First-principles data

r2SCAN+rVV10 with HSE06 band edges gives an orthorhombic RbO(011)/hexagonal BN(0001) heterostructure a valence band offset of RbO with respect to BN of 3.83 eV and a conduction band offset of RbO with respect to BN of 1.82 eV. r2SCAN+rVV10 gives the Fe(110)–TiC(001) interface a work of separation W_sep of 3.55 J/m², a Wad (capped at 2γ_metal) of 3.55 J/m², an equilibrium contact angle of 75 ° and a film–substrate separation of 1.74 Å.